DFT results

DD-PBE0 on HSE06 geometries predicts that aluminum-site niobium (Nb_Al) in alpha-alumina (charge -1, spin 3/2, about C3 symmetry, nucleus: Nb with 6 O at 2.11 to 2.16 Å, part of the defect and with the most spin) (remark: transition-metal guests' couplings missed their lab check; the orbital term is left out, and may be large) has an anisotropic hyperfine constant b of ⁹³Nb (A∥ = a + 2b) of 0.84 MHz.
HSE06 on r2SCAN geometries predicts that a Zn atom (neighbours O at 1.89, 1.96, 1.98 and 2.05 Å; nearest metal Ga at 2.98 Å; 2.34 Å from the defect) at interstitial H (charge +1; as a hydroxyl; nearest metals Zn at 2.3 Å, Ga at 2.4 Å, Zn at 2.5 Å, Ga at 2.7 Å and Ga at 3.2 Å) in amorphous Ga-Zn oxide (Ga:Zn = 2:1) (remark: such values missed their lab check; a learned potential made the glass; includes a lasting rearrangement of the glass; the sign means little, as η is near 1) has a ⁶⁷Zn NQCC (C_Q) of -24.4 MHz and a η (EFG) of 0.96.
r2SCAN ΔSCF gives a metal with a share of the trapped electrons at an O vacancy holding one H (charge -1; with two electrons trapped on metals) in In-Ga-Zn oxide (amorphous, 5:1:6 metal atomic ratio) (remark: not checked against measurements; a learned potential made the glass; most sites may ionize in a larger cell; most sites are probably less stable than at charge +1) a Ga 2p ΔBE spread (1σ over the 5 selected sites that are Ga) of 0.26 eV and a Zn 2p ΔBE spread (1σ over the 11 selected sites that are Zn) of 0.22 eV.
HSE06-D3(BJ)//r2SCAN+rVV10 with a ωB97M-V cluster correction gives the reaction GeH3Cl(g) → GeH3* + Cl* (dissociative adsorption) at the two atoms of one dimer (bare Ge and bare Ge) on otherwise hydrogen-terminated Ge(001) 2x1 surface (surface cell area 2.56 nm²) (remark: not checked against measurements) an adsorption energy before reaction (negative if bound) of -0.77 eV and an energy of the product relative to the separated reactants of -2.11 eV.
rev-vdW-DF2 on r2SCAN+rVV10 geometries gives the reaction Se-Se + CH3OH → Se-OCH3 + H-Se of one molecule with one Se-Se bond in GeSe₂ in the amorphous state (at one typical 2.34 Å bond, attacked Se bonded to 1 Se and 1 Ge, leaving Se bonded to 1 Se and 1 Ge at 98° to the bond) (remark: not checked against measurements; a learned potential made the glass; counted from a lower form of the glass) an energy of the molecular precursor state relative to the gas-phase molecule plus the empty glass of -0.52 eV.
optB88-vdW//rev-vdW-DF2 gives the reaction AlH(CH3)2* → AlH(CH3)* + CH3* on Al/Ni-terminated NiAl(110) precovered with 2.4 dmap per nm² (1.64 nm² cell, dmap: 1-dimethylamino-2-propoxide) (remark: the same calculation in rev-vdW-DF2 missed its lab check on clean surfaces' barriers; the layer rearranges into a lower form than its reference; the layer has a lower arrangement that the search missed) a reverse activation barrier from the separately adsorbed products of 0.94 eV.
r2SCAN+rVV10 gives CoCp2 adsorbed on bare AlN(10-10) (molecularly adsorbed at 1.08 per nm²) (remark: not checked against measurements; partly dissociated, with a bond stretched by over 18%; at best metastable, as a reacted form is lower in r2SCAN+rVV10) an energy of adsorption, negative when adsorption is favorable of -1.97 eV.
RPBE//rev-vdW-DF2 predicts that the reaction SiHCl3* → SiHCl2* + Cl* on Co/Si-terminated CoSi(100) precovered with 8.5 Cl per nm² (1.17 nm² cell) (remark: the saddle has no imaginary mode on a rigid slab; the layer rearranges into a higher form than its reference, and a lower one may exist; it binds differently on the clean surface) has a change in apparent activation energy relative to the clean surface, both measured from the gas phase of 4.46 eV.